HSEsol+SOC gives LuPtAl (space group Pnma) a calculated E_gap of 0.00 eV.
HSE06 hybrid DFT predicts that CdHgSiSe4 (space group I-4, No. 82) has a calculated E_gap of 1.97 eV.
HISS predicts that NbRu3Ni2Al4(010) surface (space group Amm2, No. 38) (8.4 Å thick layer) has a calculated E_gap of 0.00 eV.
HSE06 hybrid DFT gives the (010) surface of Rb2CuTaSe4 (space group Fddd) (6.9 Å film) a calculated E_gap of 2.77 eV.
r²SCAN+rVV10 predicts that K2CuVSe4(100) surface (space group Fddd, No. 70) (4.2 Å thick layer) has a calculated E_gap of 0.28 eV.
DFT (PBEsol) gives CoIn8(10-10) surface (space group P-62m, No. 189) (20.2 Å thick layer) a calculated E_gap of 0.00 eV.
HSE06 hybrid DFT predicts that Ba3As2S8 (space group P-3m1) has a calculated E_gap of 2.38 eV.
HSE06+D3 predicts that Sc2AsPS8 (space group P1, No. 1) has a calculated E_gap of 2.58 eV.